With DFT-PBEsol, we obtain for the (100) face of LaTi2Rh2 (space group I4/mmm) (6.4 Å thick film) a vacuum work function of 3.74 eV.
With DFT-r2SCAN, we obtain for ThCr2Si2-type LaCo2Si2 a D(E) averaged from about 0.4 eV below to about 0.4 eV above EF of 0.699 states/eV per atom.
With r2SCAN+SOC, we obtain for a neutral Ga vacancy (VGa) in Ir2Ga (space group P2/m) (24-atom supercell, Ga-rich conditions) (remark: doubtful: it includes the strain energy of another functional's geometry) an E_f of 2.33 eV.
Calculations on Sb substituting for S (site 1 of 3) in Ba2HgS3 (space group Pnma) (1 in 24) with WC yield a cell spin magnetic moment of 1 μB and a max. atomic spin moment ms of 0.600 μB.
With mBEEF, we obtain for Sb incorporated on the S sublattice (SbS) in 1T-titanium disulfide (substitution level 1/18) (remark: doubtful: it includes the strain energy of another functional's geometry) a ΔE_sub of 2.53 eV.
With HISS, we obtain for the (11-20) face of Ba2Pt6SiAs (space group R-3m) (6.7 Å thick film) a D(E) averaged from about 0.2 eV below to about 0.2 eV above EF of 0.360 states/eV per atom.
Calculations on Si substituting for Ge (next to 4 Ir and 5 Ni) in IrNi3Ge2 (space group Pmc21) (1 in 8) with HISS yield a D(E) averaged from about 0.4 eV below to about 0.4 eV above EF of 0.207 states/eV per atom.
Calculations on the (11-20) face of NiCuAl2 (space group R3m) (4.1 Å thick film) with r2SCAN+rVV10 yield a surface energy per unit area of 1.68 J/m2.